Simulation summary

TiEuO3Cl(100) (C2/m), 9.3-Å-thick slab by PBEsol+SOC → magnetic moment per atom 1.0 μ_B/atom
RuNbO4 (I41md) by SOGGA → magnetic moment per atom 0.1 μ_B/atom
beta-Co2P2O7(110), 15.0-Å-thick slab by r2SCAN+rVV10 → magnetic moment per atom 0.5 μ_B/atom
CoFeTi2Sb2(11-20) (R3m), 8.2-Å-thick slab by DFT (r2SCAN) → magnetic moment per atom 0.3 μ_B/atom